Computed values

tetragonal Au2Pd5Te (100) surface [I4/mmm], 8.1 Å film
functional: PET-OMAD-S (machine-learned potential)
E_surf: 1.31 J m-2

tetragonal RhW (110) surface [P4/mmm], 5.8 Å film
functional: WC
electron work function: 4.43 eV

monoclinic MgPt2Sn3Sr2 (010) surface [Cm], 4.4 Å film
functional: GGA-PBEsol
electron work function: 3.41 eV

cubic BaCaInZn [F-43m]
functional: GGA-PBEsol
density of states within about 0.2 eV of the Fermi energy: 0.784 states/eV per atom
Fermi velocity averaged over the Fermi surface: 4.127 10⁵ m/s
Voigt–Reuss–Hill shear modulus: 16.56 GPa
Young's modulus (Voigt–Reuss–Hill average): 42.14 GPa
C11: 44.14 GPa
C12: 24.15 GPa

triclinic BiP4S4Sb3 [P1]
functional: r2SCAN+rVV10
formation enthalpy: -0.10 eV atom⁻¹

Sr2GeO4 [I4/mmm], neutral H interstitial, 35-atom cell
functional: GGA-PBEsol
max. displacement of host atoms: 0.281 Å

monoclinic AgCd2Cu3Ge2S4Se4 [C2]
functional: PET-OMat-S (machine-learned potential)
Voigt–Reuss–Hill shear modulus: 21.28 GPa
Young's modulus (Voigt–Reuss–Hill average): 56.89 GPa
maximum zone-centre phonon frequency ω_max of the modelled cell: 326.5 cm^-1
energy relative to the composition-weighted average of Cu2CdGeS2Se2 and Ag2CdGeS2Se2 in their Fmm2 forms: 4.959 meV atom⁻¹
Voigt-Reuss-Hill Poisson ratio ν_VRH: 0.336
polycrystalline longitudinal elastic wave velocity vl: 4.128 km s⁻¹

monoclinic GeS4Sc5Se [C2/m]
functional: r²SCAN
mean bond length at the Se site for 4-fold coordination: 2.662 Å
mean bond length at the S site for 4-fold coordination: 2.626 Å

trigonal Mo5Nb4 [P-3m1], neutral Mo monovacancy (next to 8 Nb), 36-atom cell, Nb-rich
functional: r2SCAN+SOC
remark: doubtful: it includes the strain energy of another functional's geometry
E_f: 2.86 eV

BaCrP2O7 [P-1], Au substituting for Cr, 1 in 4
functional: r2SCAN+rVV10
calculated width of the largest electronic gap close to EF: 0.834 eV
calculated electronic gap between occupied and empty levels: 0.834 eV

SrCu [Pnma], Hf substituting for Sr (7-fold site), 1 in 16
functional: r²SCAN
lattice constant a: 16.15 Å
unit-cell edge length b: 4.356 Å
lattice parameter c: 6.227 Å
ΔV/V (per-atom volumes): -3.193 %

tetragonal Ge2Hf2Pd (100) surface [P4/mbm], 6.5 Å film
functional: GGA-PBEsol
calculated Eg: 0.00 eV

tetragonal AuGa2La3 (110) surface [P4/mmm], 5.3 Å film
functional: GGA-PBEsol
electron work function: 2.81 eV

BiISr2, film with its surfaces parallel to the (11-20) planes, about 10 Å thick (on the ordered crystal's own axes)
functional: HSE03
E_vac − E_CBM: 2.69 eV

trigonal CrF6Tl2 (10-11) surface [P-3m1], 10.4 Å film
functional: HISS
E_vac − E_CBM: 6.16 eV

tetragonal Al3Co2Zn (101) surface [P4/mmm], 10.9 Å film
functional: r²SCAN
E_surf: 2.03 J m-2

orthorhombic BCuIr [Fdd2]
functional: r²SCAN
density of states within about 0.4 eV of the Fermi energy: 0.208 states/eV per atom

Ti5Ta3C4 [Cm], N substituting for C (next to 2 Ta and 4 Ti), 1 in 8
functional: MS1
density of states within about 0.4 eV of the Fermi energy: 0.614 states/eV per atom

tetragonal Nb4Pt5 [I4/mmm]
functional: vdW-DF-cx
density of states within about 0.4 eV of the Fermi energy: 0.944 states/eV per atom

orthorhombic As2Rb2V [Ibam], Bi incorporated on the vanadium sublattice, 1 in 6
functional: LDA
calculated electronic gap between occupied and empty levels: 0.120 eV

Hf2ZrIn3, (010) film, about 13 Å thick ({110} on the underlying tetragonal axes), with Sn for the outermost In
functional: r²SCAN
remark: doubtful
density of states within about 0.2 eV of the Fermi energy: 0.588 states/eV per atom

tetragonal GeO2Sn [P4/nmm], neutral native Ge interstitial, 32-atom cell, from the pure elements
functional: optB88-vdW
remark: doubtful: it includes the strain energy of another functional's geometry
E_f: 4.28 eV

monoclinic AuCuS3Se (001) surface [P2_1/m], 7.6 Å film
functional: r²SCAN
E_surf: 0.24 J m-2

orthorhombic Al12CoFe [Amm2], neutral Al monovacancy (next to 9 Al and 2 Co), 28-atom cell
functional: r²SCAN
average outward displacement of the defect's nearest neighbors: -0.048 Å
max. displacement of host atoms: 0.225 Å

tetragonal Ag4AlLa5 [P4/mmm]
functional: GGA-PBEsol
bulk modulus B0: 57 GPa

tetragonal CCoPtY2 [P4/mmm]
functional: HSE
density of states within about 0.4 eV of the Fermi energy: 0.358 states/eV per atom

orthorhombic Co3Si (110) surface [Cmcm], 14.2 Å film
functional: GGA-PBEsol
E_surf: 2.46 J m-2

SrN [C2/m], (001) surface, 19.9 Å film
functional: r²SCAN
electron work function: 1.73 eV

La2PAs [P4/mmm]
functional: GGA-PBEsol
lattice constant a: 4.275 Å
lattice parameter c: 6.043 Å

Fe5Pt2Pd2Ni [P4mm]
functional: GGA-PBEsol
bulk modulus B0: 214 GPa

hexagonal AlSn3Zr5 [P6_3/mcm], Si incorporated on the Al sublattice, 1 in 4
functional: AM05
remark: doubtful: it includes the strain energy of another functional's geometry
energy of substitution: -1.25 eV

2H-SnS2 [P-3m1], B substituting for Sn, 1 in 9
functional: rVV10
calculated width of the largest electronic gap close to EF: 0.593 eV
calculated electronic gap between occupied and empty levels: 0.033 eV
measured: undoped SnS2 (hexagonal, P-3m1): band gap = 2.3 eV